First-principles data

r²SCAN gives In on Pt's site at the top of the slip by 1/6[11-2] on (111) in Pt in Fm-3m a net atomic charge of In from Bader analysis, site nearest the fault plane of 1.15 e, a distance between indium and its closest atom, for In on the site nearest the fault plane of 2.789 Å, a net atomic charge of In from Bader analysis, far from the fault of 1.17 e, a distance between In and its closest neighboring atom, far from the fault of 2.796 Å and a relaxation volume at a bulk-like site far from the fault plane of 3.4 Å³.

HISS gives N on O's site in amorphous In-Zn oxide (In:Zn = 2:1) (at an O site originally bonded to Zn at 1.90 Å, In at 2.05 Å, In at 2.08 Å, Fermi level at the conduction band minimum, against ½N2 and ½O2) (remark: a learned potential made the glass; not checked against measurements, and a related check on crystals missed; one site in one model) a defect formation energy E^f[X^q] for q = +1 of 5.23 eV.